First-principles data

single H substituting for one O in amorphous Sn–Zn oxide of composition Sn:Zn = 2:1 / DD-PBE0 (remark: a learned potential made the glass; not checked against measurements; leaves out levels buried in the valence band; some of its traps are shallow in r2SCAN, and may ionise in a larger cell) / standard deviation over sites of the filled Kohn-Sham defect level (charge -1) 0.56 eV
substitutional hydrogen on an oxygen site, H_O, in amorphous indium hafnium zinc oxide (In:Hf:Zn = 3:1:2) / HSE06 (relaxed in HSE06) (remark: a learned potential made the glass; not checked against measurements; leaves out levels buried in the valence band; some of its traps are shallow in r2SCAN, and may ionise in a larger cell) / standard deviation over sites of the filled Kohn-Sham defect level (charge -1) 0.38 eV
single H substituting for one O in amorphous In–Si oxide of composition In:Si = 14:1 / HISS (remark: a learned potential made the glass; not checked against measurements; leaves out levels buried in the valence band; some of its traps are shallow in r2SCAN, and may ionise in a larger cell) / standard deviation over sites of the filled Kohn-Sham defect level (charge -1) 0.40 eV
an O vacancy holding one H in amorphous In-Sn oxide (In:Sn = 5:1) / HSE (remark: a learned potential made the glass; not checked against measurements; leaves out levels buried in the valence band; some of its traps are shallow in r2SCAN, and may ionise in a larger cell) / standard deviation over sites of the filled Kohn-Sham defect level (charge -1) 0.24 eV